Calculated properties

A neutral missing Sn atom in SnSi2CGe2 [#156] (vs. pure elements, 24 atoms/cell) was studied in optB86b-vdW (remark: doubtful: it includes the strain energy of another functional's geometry), where its formation energy equals 3.74 eV.
Ta3WN4 [#187] was studied in WC, where its N(E) within ~0.4 eV of E_F equals 0.281 states/eV per atom.
Within RPBE, ordered CdTe0.25S0.75 [#215] is found to have a K_0 of 42 GPa.
AlGaN2 [P3m1] was studied in HSE06@PBE, where its calculated E_g^dir equals 3.986 eV.
Within GGA-PBE, a Cd substitutional on Ga in ordered Al0.25Ga0.75Sb [#215] (1/12 substitution) (remark: doubtful) is found to have a substitutional energy of 0.51 eV.
Within GGA-PBE, zinc blende BeSe is found to have an average volume per atom of 17.4 Å³ per atom.
A Cd substitutional on Al in ordered Al0.25In0.75As [#215] (1/4 substitution) was studied in MACE-MPA-0 (machine-learned potential), where its substitutional energy equals 0.53 eV.
MgHgZnS3(11-20) [#156] (thickness t = 4.0 Å) was studied in RPBE+U, where its IP equals 6.23 eV.
Within LDA, a Bi substitutional on Mo in 2H-MoS2 (1/8 substitution) (remark: doubtful: it includes the strain energy of another functional's geometry) is found to have a substitutional energy of 6.64 eV.
Within GGA-PBEsol, CoNiGeSi(0 0 1) [#4] (thickness t = 13.8 Å) is found to have a N(E) within ~0.2 eV of E_F of 0.497 states/eV per atom.
NaMoO2(11-20) [#166] (thickness t = 8.5 Å) was studied in r²SCAN, where its work function Φ equals 2.28 eV.
Within LDA, InGaAlAs3 [#8] is found to have a unit-cell edge length a of 15.10 Å, a b-axis length of 4.048 Å and a unit-cell parameter c of 9.691 Å.